First-principles data

r2SCAN gives Zr3Ni6Si2 (space group Im-3m) an E_form of -0.70 eV atom⁻¹. r2SCAN+rVV10 gives BiTlCs2 (space group #11) an E_form of -0.42 eV atom⁻¹. r2SCAN+rVV10 gives Yb8Ge3Sb5 (space group I4/mmm) an E_form of -1.08 eV atom⁻¹. r2SCAN+rVV10 gives Nb3FeSe10 (space group #6) an E_form of -0.73 eV atom⁻¹. r2SCAN gives SnNi12B5 (space group #71) an E_form of -0.19 eV atom⁻¹. r2SCAN gives Ta2Ru3Si2 (space group R3m) an E_form of -0.62 eV atom⁻¹. r2SCAN+rVV10 gives Al2AgLiTe4 (space group #82) an E_form of -0.61 eV atom⁻¹. r2SCAN predicts that Ag4Ca2Sr3 (space group #12) has an E_form of -0.21 eV atom⁻¹.